DFT results

HgZnSeTe (space group R3m), -3% uniaxial strain along [0001], other dimensions held; MACE-MPA-0 (machine-learned potential); ΔE vs. the undeformed cell 6.326 meV/atom; uniaxial stress (tension positive) -2.252 GPa
Al3As2P (space group I-4m2, tetragonal), -1.5% uniaxial deformation along [100]; RPBE; ΔE vs. the undeformed cell 1.842 meV/atom; uniaxial stress (tension positive) -1.702 GPa
niobium pentoxide (Nb2O5) (space group Cmmm, orthorhombic), +2.4% uniaxial deformation along [100]; DFT (PBEsol) (remark: doubtful: it includes the strain energy of another functional's geometry); ΔE vs. the undeformed cell 8.377 meV/atom
Ba3Nb2O9Sr (space group P-3m1, trigonal), shear strain of +4.5% between the [1-100] and [11-20] directions; DFT (PBE); ΔE vs. the undeformed cell 6.000 meV/atom; tangential stress 2.638 GPa
MnRu2Al (space group I4/mmm), -1% biaxial strain in the (001) plane; PET-OMat-S (machine-learned potential); ΔE vs. the undeformed cell 2.576 meV/atom; mean in-plane normal stress in the tension-positive convention -3.174 GPa
tin disulfide (SnS2) (space group I-42d, tetragonal), +1.2% biaxial strain parallel to (001); WC; ΔE vs. the undeformed cell -0.077 meV/atom; mean in-plane normal stress in the tension-positive convention 0.041 GPa
reidite (zirconium silicate) (space group I41/a, tetragonal), -1% biaxial strain parallel to (001); SevenNet-0+D3(BJ) (machine-learned potential); ΔE vs. the undeformed cell 2.674 meV/atom; mean in-plane normal stress in the tension-positive convention -4.323 GPa
BaCaO6Ti2 (space group Imm2, orthorhombic), +2% equibiaxial strain in (100), other strain components zero; CHGNet 0.3.0 (machine-learned potential); ΔE vs. the undeformed cell 8.185 meV/atom; mean in-plane normal stress in the tension-positive convention 4.797 GPa
CsCl-type cesium iodide (space group Pm-3m, cubic), -1.2% biaxial strain parallel to (110); DFT (PBEsol); ΔE vs. the undeformed cell 1.167 meV/atom; mean in-plane normal stress in the tension-positive convention -0.342 GPa
MoN2Nb (space group P-3m1, trigonal), +2% biaxial strain parallel to (11-20); PET-OMAD-S (machine-learned potential); ΔE vs. the undeformed cell 16.98 meV/atom; mean in-plane normal stress in the tension-positive convention 13.11 GPa
GeSiSn2 (space group Pmm2, orthorhombic), uniaxial ε_[001] = +1%, ε⊥ = 0; MACE-MPA-0 (machine-learned potential); ΔE vs. the undeformed cell 0.664 meV/atom; uniaxial stress (tension positive) 0.748 GPa
As2CCa2Y2 (space group P-6m2, hexagonal), shear strain of +1.5% between the [0001] and [1-100] directions; DFT (PBEsol); ΔE vs. the undeformed cell 0.523 meV/atom; tangential stress 0.439 GPa